Simulation summary

| compound | symmetry | system | method | remark | result |
|---|---|---|---|---|---|
| Ir2AuSi2 | I4/mmm | - | PET-OMAD-S (machine-learned potential) | - | Hill-averaged shear modulus G<sub>H</sub> 77.67 GPa; aggregate Young's modulus Y (VRH) 206.7 GPa; elastic tensor component C<sub>11</sub> 253.7 GPa; elastic tensor component C<sub>12</sub> 206.9 GPa; elastic tensor component C<sub>13</sub> 133.7 GPa; elastic tensor component C<sub>33</sub> 381.4 GPa |
| Sr8BiSb5 | I-4 | neutral Sb-on-Sr antisite (site 1 of 2), 28-atom cell, from the pure elements | r2SCAN+SOC | doubtful: it includes the strain energy of another functional's geometry | E<sub>form</sub> 2.04 eV |
| GaAl<sub>6</sub>As<sub>7</sub> | I-4m2, #119 | neutral As monovacancy (V<sub>As</sub>) (site 2 of 4), relative to the pure elements, supercell of 28 atoms | LDA | doubtful: it includes the strain energy of another functional's geometry | E<sub>form</sub> 3.92 eV |
| Ti<sub>5</sub>TaCo<sub>6</sub> | Cmmm, #65 | - | MACE-MPA-0 (machine-learned potential) | - | lowest zone-center optical phonon frequency (negative if imaginary) 64.00 cm^-1 |
| LiCd<sub>2</sub>GaSe<sub>4</sub> | I-4, #82 | Zn substitutional on Li (Zn<sub>Li</sub>), 1/4 substitution | r2SCAN | - | ΔE<sub>sub</sub> 2.22 eV |
| RbKMnF<sub>6</sub> | F-43m, #216 | - | vdW-DF-C09 | - | magnetization M 0.33 μ_B/atom |
| Mg<sub>2</sub>AgInSe<sub>4</sub> | I-42m, #121 | - | r2SCAN | - | hole effective mass m<sub>h</sub>* harmonically averaged over directions 0.443 m₀; Hill-averaged shear modulus G<sub>H</sub> 15.60 GPa; aggregate Young's modulus Y (VRH) 42.42 GPa; elastic tensor component C<sub>11</sub> 63.85 GPa; elastic tensor component C<sub>12</sub> 45.29 GPa; elastic tensor component C<sub>13</sub> 44.39 GPa |
| Li<sub>2</sub>ZnSi | F-43m, #216 | - | r2SCAN+D3(BJ) | - | theoretical max. energy gap near E<sub>F</sub> 0.406 eV; theoretical electronic gap between occupied and empty levels 0.406 eV |
| Na<sub>5</sub>PuO<sub>6</sub> | C2/m, #12 | neutral O monovacancy (V<sub>O</sub>) (site 1 of 2), relative to the pure elements, supercell of 36 atoms | r2SCAN | - | E<sub>form</sub> 3.05 eV |
| MgHfZrZn (110) surface | P4mm, #99 | 10.9 Å slab | BLYP | doubtful: it includes the strain energy of another functional's geometry | surface energy 1.21 J/m2 |
| ZrPtGa<sub>2</sub> (001) surface | Pnma, #62 | 19.7 Å slab | r2SCAN | - | density of states N(E) averaged over approximately E<sub>F</sub> ± 0.2 eV 0.362 states/eV per atom |
| Sn<sub>3</sub>Ge<sub>2</sub> | Cm, #8 | neutral Sn monovacancy (V<sub>Sn</sub>) (site 1 of 6), 30-atom host supercell, Ge-rich regime | PBEsol | - | E<sub>form</sub> 1.51 eV |
| ScTa4Fe5 | P4/mmm | - | CHGNet 0.3.0 (machine-learned potential) | - | volume per atom 14.4 Å³ per atom |
| La<sub>2</sub>Cu<sub>3</sub>Al (10-10) surface | P6<sub>3</sub>/mmc, #194 | 9.6 Å slab | HSE06 | - | work function φ 2.22 eV |
| Pt<sub>4</sub>Pd<sub>5</sub>In<sub>4</sub> | P-1, #2 | Ga substitutional on In (Ga<sub>In</sub>), 1/8 substitution | r2SCAN | - | density of states N(E) averaged over approximately E<sub>F</sub> ± 0.4 eV 0.401 states/eV per atom |
| W<sub>2</sub>IrCo | P4/mmm, #123 | - | PBEsol | - | density of states N(E) averaged over approximately E<sub>F</sub> ± 0.4 eV 0.596 states/eV per atom |
| Pd7SeTe8 | C2/m | middle pair | PET-OMat-S (machine-learned potential) | doubtful: the cell, or its vacuum, may be too small for this result | binding energy E<sub>b</sub> of the defect pair (negative for attraction) -0.158 eV |
| ZrFe<sub>10</sub>Si<sub>2</sub> | C2/m, #12 | neutral N interstitial (N<sub>i</sub>), 26-atom supercell | r2SCAN | - | largest host-atom relaxation distance 0.372 Å |
| ZnAlPS | R3m, #160 | - | PBEsol | - | elastic tensor component C<sub>13</sub> 45.59 GPa; elastic tensor component C<sub>33</sub> 156.2 GPa; elastic tensor component C<sub>44</sub> 35.97 GPa; Poisson's ratio (Voigt–Reuss–Hill average) 0.286; longitudinal acoustic velocity (polycrystalline average) 6.456 km s⁻¹; aggregate shear-wave velocity V<sub>S</sub> 3.532 km s⁻¹ |
| Sr2CaAu2 | P4/mbm | - | PBEsol | without LO-TO splitting | highest-frequency Γ mode without LO–TO splitting 168 cm^-1 |
| Ti4FeZn | P4/mmm | - | r2SCAN | doubtful: it includes the strain energy of another functional's geometry | formation enthalpy -0.15 eV per atom |
| Nb<sub>2</sub>Te<sub>3</sub> (010) surface | C2/m, #12 | 5.5 Å slab | PBEsol | - | surface energy 0.92 J/m2 |
| TaNb<sub>5</sub>Mo<sub>6</sub> (001) surface | Immm, #71 | 20.3 Å slab | rev-vdW-DF2 | - | work function φ 4.61 eV |
| LaPdSn | Pnma, #62 | Zr substitutional on La (Zr<sub>La</sub>), 1/8 substitution | r2SCAN+SOC | doubtful: it includes the strain energy of another functional's geometry | ΔE<sub>sub</sub> 1.18 eV |
| Pt<sub>2</sub>SSe<sub>2</sub>Te | P2<sub>1</sub>, #4 | 2D sheet, 1 monolayer | rev-vdW-DF2 | doubtful | CBM effective mass 0.64 m₀ |
| SrCuNiP<sub>2</sub> | I-4m2, #119 | Ag substitutional on Ni (Ag<sub>Ni</sub>), 1/5 substitution | MACE-MPA-0 (machine-learned potential) | - | ΔE<sub>sub</sub> 0.87 eV |
| rutile SnO<sub>2</sub> (101) surface | P4<sub>2</sub>/mnm, #136 | 5.3 Å slab | SevenNet-0+D3(BJ) (machine-learned potential) | - | surface energy 1.55 J/m2 |
| Ag<sub>4</sub>Cu<sub>3</sub> (001) surface | C2/m, #12 | 15.1 Å slab | r2SCAN | - | ⟨d<sub>NN</sub>⟩ 2.584 Å; extent of the slab's atomic coordinates along the surface normal 13.46 Å; smallest interatomic separation 2.477 Å |
| Sc4ZrRu5 | P4/mmm | - | HSE06 | - | density of states N(E) averaged over approximately E<sub>F</sub> ± 0.2 eV 0.439 states/eV per atom |
| Cd<sub>4</sub>SSe<sub>2</sub>Te | I-42m, #121 | - | PBEsol | - | volume per atom 28.6 Å³ per atom |
| BiInSe3 | Pnma | (010) surface, 4.1 Å film | HSE12s | - | theoretical minimum direct band gap 2.468 eV |
| BaLa2Co | P-3m1 | (11-20) surface, 10.1 Å film | LDA | - | density of states N(E) averaged over approximately E<sub>F</sub> ± 0.2 eV 1.336 states/eV per atom |